Simulation summary

formula & system & functional & remark & C_Q(¹¹⁵In) [MHz] & quadrupole asymmetry parameter η \\
\hline
amorphous InGaZnO4 of low density (5.24 g/cm³) & In atom (with a share of the trapped electrons; neighbours O at 2.04 and 2.19 Å; nearest metal In at 2.86 Å; 1.75 Å from the defect) at an O vacancy (charge 0; the missing O was bonded to 2 In and 2 Zn; nearest metals In at 1.8 Å, In at 2.2 Å, Zn at 2.5 Å and Zn at 2.6 Å) & r²SCAN & such values missed their lab check, which had only other elements; a learned potential made the glass; the sign means little, as η is near 1 & -515 & 0.98 \\